DFT results

SevenNet-l3i5 (machine-learned potential) gives CoNi₃GeSi₃ [R3, no. 146] ((0001) in-plane biaxial strain of +3%, no out-of-plane cell relaxation) a strain energy Es of 20.68 meV atom⁻¹ and an average in-plane stress (σxx + σyy)/2 (tensile > 0) of 8.627 GPa. PET-MAD-S 1.6 (machine-learned potential) gives HgPb₄SSe₄ [R3m, no. 160] a formation enthalpy of -0.44 eV per atom. OFR2 gives TaPd2Au [R-3m] a mean density of states in a window of roughly ±0.2 eV centred on EF of 0.654 states/eV per atom and an average band velocity magnitude at EF of 5.592 10⁵ m/s. GGA-PBEsol gives Hf₂BAs [Cmcm, no. 63] an elastic Debye temperature θD of 387.4 K. GGA-PBEsol predicts that Fe₅Al₃ [Im3̄m, no. 229] ((001) in-plane biaxial strain of +2%, no out-of-plane cell relaxation) has a mean density of states in a window of roughly ±0.2 eV centred on EF of 1.070 states/eV per atom, a DOS spin polarization near EF of -40.83 %, a largest single-site spin moment (m_max) of 2.198 Bohr magnetons, a MCA energy (positive for easy-axis anisotropy) of 0.009 meV atom⁻¹, a uniaxial magnetocrystalline anisotropy constant Ku (positive for easy axis) of 0.128 MJ/m³ and a mL (most magnetic element) of 0.035 Bohr magnetons. TASK predicts that Mo₅V₃ [Cmmm, no. 65] has a calculated band gap Eg of 0.00 eV. GGA-PBEsol predicts that aluminum tetraoxycarbide [Cmc2₁, no. 36] (+1% isotropic strain within the (001) plane) has a strain energy Es of 1.711 meV atom⁻¹ and an average in-plane stress (σxx + σyy)/2 (tensile > 0) of 2.357 GPa. BEEF-vdW predicts that Cs₂TaBr₆ [Fm3̄m, no. 225] has an incompressibility of 10 GPa. TPSS gives Cs2LiFeCl6 [Fm-3m] (remark: not the ground state; doubtful) an electron effective mass of 3.55 m_e. SCAN0 gives CdAl₂Te₄ [P4̄2m, no. 111] a calculated band gap Eg of 3.11 eV. PET-OMat-S (machine-learned potential) gives Hf₅Zn₃ [P4/mmm, no. 123] a volume per atom of 19.3 Å³/atom. HSE06 predicts that MgAg₂SiTe₄ [I4̄2m, no. 121] has a calculated band gap Eg of 1.43 eV. r²SCAN gives Pb₃Sn₂HgTe₆ [C2/m, no. 12] a formation enthalpy of -0.33 eV per atom. HSE06 gives Sr₂BiI [R3̄m, no. 166] an electron effective mass of 0.19 m_e. SevenNet-0 (machine-learned potential) predicts that TiNi₃Ge₂ [P6₃/mmc, no. 194] (-0.8% [0001] uniaxial strain) has a strain energy Es of 0.280 meV atom⁻¹ and a uniaxial tensile stress (negative in compression) of -0.896 GPa. LDA+SOC predicts that TiIrGe [P6̄m2, no. 187] (remark: doubtful: it includes the strain energy of another functional's geometry) has an energy relative to the Pnma phase of -3.88 meV atom⁻¹. SCAN predicts that YSn3 [I4/mmm] has a mean density of states in a window of roughly ±0.4 eV centred on EF of 0.436 states/eV per atom. SevenNet-0 (machine-learned potential) predicts that NiV₂Si₂ [P4/mbm, no. 127] has a formation enthalpy of -0.55 eV per atom. GGA-PBEsol gives W2Ru7Co3 [Pm] a volume per atom of 12.9 Å³/atom. GGA-PBEsol predicts that LaYScAlO₆ [R3, no. 146] has a static dielectric constant of 24.7. LAK gives TiPtSi₂ [Pmmm, no. 47] (-3% [010] uniaxial strain) a volume per atom of 14.3 Å³/atom. mBEEF gives Cu₃AuAg₆ [C2, no. 5] (remark: doubtful: it includes the strain energy of another functional's geometry) a formation enthalpy of 0.06 eV per atom. r²SCAN gives CdTiTeO₆ [P3̄1c, no. 163] an electron effective mass of 0.77 m_e. rev-vdW-DF2 predicts that Sc₂SeTe₂ [R3m, no. 160] ((0001) in-plane biaxial strain of +2.4%, no out-of-plane cell relaxation) has a calculated Eg (direct) of 1.031 eV. AK13 predicts that CsTl₂NbSe₄ [I4̄2m, no. 121] has a calculated band gap Eg of 2.60 eV. r2SCAN+D3(BJ)-ATM predicts that C22H18N4O6S2 [P21/c] (+1.5% uniaxial strain along [100], other dimensions held) has a calculated Eg (direct) of 1.606 eV. HSE06 gives NaLa₂TaO₆ [P2₁/c, no. 14] a calculated Eg (direct) of 5.883 eV. MACE-MPA-0 (machine-learned potential) gives Sc₃IrCu₂Al₃ [P6̄2m, no. 189] a volume per atom of 17.2 Å³/atom. HSE06 gives KCrF₆ [R3̄, no. 148] (uud spin arrangement) a magnetization M of 0.04 μB per atom. LDA predicts that PbHfN₂ [P4/nmm, no. 129] (remark: doubtful: it includes the strain energy of another functional's geometry) has a formation enthalpy of -1.03 eV per atom. r²SCAN predicts that KGaGeO₄ [I4̄, no. 82] (ordering with I4̄ symmetry, 33% of pairs unlike) has a volume per atom of 16.4 Å³/atom. HSE06 gives Ba₂HfNbSe₆ [P4/mmm, no. 123] a mean density of states in a window of roughly ±0.2 eV centred on EF of 0.208 states/eV per atom.